Computed values

Compound & Space group & Method & Formation energy referenced to the R3m phases of CaTlSCl and CaTlSBr [meV per atom] \\
\hline
BrCa$_2$ClS$_2$Tl$_2$ & Pm & r2SCAN+rVV10 & 0.726 \\